Computed values

SrNi₃O₄ (space group No. 123) by HSE => magnetic moment 0.0 μB per atom
CaC2 (space group P-1), started as P-1 (form 2) by r²SCAN => calculated band gap E_g 2.4 eV
Al₂NbW₅ (space group No. 65) by r2SCAN+SOC => atomic volume 16 A^3/atom
RbCl₂ (space group No. 139) by AM05 => atomic volume 36 A^3/atom